Simulation summary

KGaSe2 (space group I-42d) by PBEsol => mh* (harmonic average over directions) 0.528 m_e, elastic tensor component C11 63.36 GPa, elastic tensor component C12 23.23 GPa, elastic tensor component C13 18.66 GPa, elastic tensor component C33 22.27 GPa
triclinic BaCaGe₄Se₁₀ (space group P1) by TM => mh* (harmonic average over directions) 0.650 m_e
YAgO2 (space group P2/m) by r²SCAN => mh* (harmonic average over directions) 1.588 m_e
tetragonal NaLiCdSnTe₄ (space group I-4) by r2SCAN+SOC => mh* (harmonic average over directions) 0.381 m_e
monoclinic Ba₂La₂O₂SeS₂ (space group C2/m) by TM (remark: doubtful) => mh* (harmonic average over directions) 2.009 m_e
orthorhombic Mg₄STe₃ (space group Pmn2₁) by r²SCAN => mh* (harmonic average over directions) 0.825 m_e
tetragonal AgCuCdSiSe₄ (space group I-4) by PBEsol (remark: doubtful: the gap is so narrow that the bands may be inverted) => mh* (harmonic average over directions) 0.131 m_e
CsBeP (space group P63/mmc) by PBEsol (remark: doubtful: the gap is so narrow that the bands may be inverted) => mh* (harmonic average over directions) 0.412 m_e
monoclinic PtSiS₃ (space group C2/m) by LDA => mh* (harmonic average over directions) 0.971 m_e
Be4S3O (space group Cm) by PBEsol => mh* (harmonic average over directions) 0.569 m_e, highest phonon frequency at q = 0 for the cell used in the calculation 722.7 cm-1
monoclinic ZnSbS₃ (space group C2/m) by TASK => mh* (harmonic average over directions) 0.703 m_e
tetragonal BeHgGeS₄ (space group I-4) by r²SCAN (remark: doubtful) => mh* (harmonic average over directions) 0.447 m_e